Q: What does DFT-PBEsol give for the (001) surface of Cu2MgSiTe4 (I-42m) (remark: may be polar)?
A: The surface energy γ is 0.87 J m⁻².

Q: What does DFT-r2SCAN give for ScSr26O27 (Fm-3m)?
A: The K0 is 96 GPa.

Q: What does DFT-r2SCAN give for ZnMg3Se4 (Pmn2_1) (remark: no self-trapped carrier was found)?
A: The self-trapping energy of the hole polaron is 0.00 eV.

Task: estimate the DFT-r2SCAN result for interstitial H in Ni3Si2 (Cmcm).
Answer: binding energy of a single interstitial H atom -0.25 eV, ΔV_rel(H_i) 3.6 Å^3 and total magnetic moment of the cell with one extra H atom relative to the pristine cell 0.00 Bohr magnetons

Task: estimate the DFT-r2SCAN result for Ti3HfC4 (Pm-3m).
Answer: K0 253 GPa

Q: What does DFT-r2SCAN give for Mo2MgO4 (Fd-3m)?
A: The net magnetization is 0.00 μB/atom.

Q: What does DFT-r2SCAN give for ZnCd2Hg2Te5 (C2)?
A: The elastic shear modulus is 16 GPa and the tensile modulus is 42 GPa.

When PtAs2 (Pa-3) is measured, the density is 10.5 g/cm³ (sperrylite, mineral, specific gravity).
Task: estimate the DFT-r2SCAN result for PtAs2 (Pa-3).
Answer: D_calc 10.56 g/cm3, signed distance to the hull of all other phases (positive above) -328 meV atom⁻¹ and cohesive energy per atom 4.40 eV per atom

Task: estimate the DFT-r2SCAN result for Hf3ScN4 (Pm-3m).
Answer: D_calc 11.49 g/cm3, signed distance to the hull of all other phases (positive above) 7 meV atom⁻¹, cohesive energy per atom 7.29 eV per atom and total DOS at the Fermi energy 0.26 per eV per atom

Task: estimate the r2SCAN+rVV10 result for WLa2SrO7 (P2_1/c).
Answer: E_form -3.34 eV per atom

Task: estimate the DFT-r2SCAN result for the neutral nitrogen vacancy in Zr4CN3 (R-3m) (N-rich).
Answer: E_f 3.44 eV

Task: estimate the r2SCANh result for Bi7Lu8TeO32 (C2).
Answer: computed band gap 0.00 eV

Q: What does DFT-r2SCAN give for Ni2Ta4N (Fd-3m)?
A: The D_calc is 14.79 g/cm3, the signed distance to the hull of all other phases (positive above) is -72 meV atom⁻¹, the cohesive energy per atom is 7.24 eV per atom and the total DOS at the Fermi energy is 0.62 per eV per atom.

Experimentally, CoFe (Pm-3m) has a density of 8.23 g/cm³ (wairauite, calculated from X-ray cell).
Task: estimate the DFT-r2SCAN result for B2 CoFe (Pm-3m).
Answer: D_calc 8.34 g/cm3, signed distance to the hull of all other phases (positive above) -21 meV atom⁻¹, cohesive energy per atom 4.91 eV per atom and total DOS at the Fermi energy 0.32 per eV per atom

Q: What does DFT-r2SCAN give for Pd2IrBa6 (Pnnm) (remark: the magnetic order is undecided)?
A: The largest atomic magnetic moment is 0.01 Bohr magnetons, the saturation magnetisation μ_0M_s is 0.01 T and the magnitude of the spin polarisation P at the Fermi energy is 25 %.

Q: What does r2SCAN+rVV10 give for the (100) surface of LuYO3 (Pnma) (remark: about 0.4 eV more on a face of like energy)?
A: The ionization potential (semilocal DFT) is 5.64 eV and the EA (semi-local DFT) is 0.68 eV.

Q: What does the study of adsorption in HSE06 (starting from r2SCAN+rVV10's structures) give for the (100) facet of CdMgLi2P2 (P-4m2)?
A: The HSE06 adsorption energy of CO is -0.31 eV.

Q: What does r2SCAN+U give for FeInB2O6 (R-3)?
A: The E_form is -2.28 eV per atom.

Task: estimate the r2SCAN+rVV10 result for MoIn31Te16Se32 (Cm).
Answer: E_form -0.55 eV per atom

Task: estimate the r2SCAN+U, scaled to measurement result for Na2Zn2Si2O7 (Ama2).
Answer: Mn²⁺ emission energy (r2SCAN+U) 2.37 eV

Task: estimate the G0W0@r2SCAN result for MgLi2SiSe4 (Pmn2_1).
Answer: computed G₀W₀ quasiparticle band gap 4.44 eV

Q: What does DFT-HSE06 give for Cr3LiO8 (Pnnm)?
A: The average volume per atom is 11.9 A^3/atom.

Task: estimate the DFT-r2SCAN result for MgSb4Se7 (P-3m1).
Answer: optical dielectric constant calculated with r2SCAN 17.13

Task: estimate the DFT-r2SCAN result for the (112) surface of Hf2Ni2Pd (I4/mmm) (no spin).
Answer: surface energy γ 1.94 J m⁻²

Task: estimate the DFT-r2SCAN result for a dilute Sn impurity in MoW7 (Im-3m).
Answer: Sn solution enthalpy 1.55 eV, tin solution energy E_sol at saturation 1.55 eV and misfit volume of Sn 3.5 Å^3

Q: What does DFT (LDA) give for the (100) facet of Zr4MgN5 (I4/m)?
A: The workfunction is 2.58 eV.

Task: estimate the DFT-HSE06 result for YGa7B8F32 (I-42m).
Answer: computed band gap 1.54 eV

Task: estimate the DFT-r2SCAN result for Al3Cu2Sr (P6/mmm).
Answer: computed band gap 0.00 eV

Q: What does r2SCAN+rVV10 give for the selenium self-interstitial in Zn2Cd3TeSe4 (Imm2)?
A: The binding energy of a single interstitial Se atom is -1.23 eV, the ΔV_rel(Se_i) is 20.1 Å^3 and the total magnetic moment of the cell with one extra Se atom relative to the pristine cell is 0.00 Bohr magnetons.

Q: What does DFT-r2SCAN give for Ta2V3Mn (P63/mmc)?
A: The average volume per atom is 14.4 A^3/atom.

Q: What does DFT-r2SCAN give for a dilute Ti impurity in A15 niobium-germanium?
A: The Ti solution enthalpy is -0.82 eV, the titanium solution energy E_sol at saturation is -0.47 eV and the misfit volume of Ti is 2.5 Å^3.

Q: What does r2SCAN+U give for Mo6Fe6LaSr11O36 (P1)?
A: The average volume per atom is 12.4 A^3/atom.